According to HSE06 + SOC, mobile holes (h⁺) in Sr2Ca2P2O (#139) has a Seebeck coefficient at 600 K (doping 1e+18 per cm³) of 659 μV/K, a Seebeck coefficient at 600 K (doping 1e+19 per cm³) of 461 μV/K, a Seebeck coefficient at 600 K (doping 1e+20 per cm³) of 268 μV/K and a Seebeck coefficient at 600 K (doping 1e+21 per cm³) of 96 μV/K.

According to r2SCAN + SOC, mobile holes (h⁺) in B-type scandium sesquioxide (#12) has a Seebeck coefficient at 300 K (doping 1e+18 per cm³) of 589 μV/K, a Seebeck coefficient at 300 K (doping 1e+19 per cm³) of 393 μV/K, a Seebeck coefficient at 300 K (doping 1e+20 per cm³) of 211 μV/K and a Seebeck coefficient at 300 K (doping 1e+21 per cm³) of 101 μV/K.

At the r2SCAN+rVV10 level, AgInTeS (#9) shows a calculated least direct gap with spin-orbit coupling of 0.60 eV.

At the PBEsol + SOC level, YHg3 (#194) shows a superconducting gap of 0.19 meV, a gap spread of 16 %, a London penetration depth of 52 nm, a coherence length of 430 nm, a Sommerfeld coefficient with phonon enhancement of 7.7 mJ/(K² mol of formula units) and a states of both spins at Fermi level of 0.50 per eV per atom.